DFT results

Formula  Symmetry  Case  Theory  Remark  Substitution energy [eV]
Tl2PdCl4  P4/mmm  Pb_Tl, 1 in 8  PBE  -  0.27
ordered In0.5Al0.5O  P63/mmc  Cd_In, 1 in 8  r2SCAN  doubtful: it includes the strain energy of another functional's geometry  0.64
Sn4Si4C5Ge3  Pm  B_C (next to 2 Si and 2 Sn), 1 in 10  PBEsol  -  -1.05
luzonite-type In0.25Ga0.75As  -  Mg_In, 1 in 4  PBEsol  doubtful  0.03
Sr2TiNbO6  I4/m  Na_Sr, 1 in 6  PBEsol  -  1.87
SrNb3O6  R3m  Y_Sr, 1 in 7  r2SCAN  -  -0.36
ordered Pt2Ge0.5Si0.5  Cmmm  Sb_Ge, 1 in 4  PBE  -  0.90
ordered Mg0.5Zn0.5O  R-3m  Cl_O, under +2.4% of biaxial strain in the (0001) plane ({111} on the underlying cubic axes), 1 in 14  RPBE  doubtful: it includes the strain energy of another functional's geometry  4.72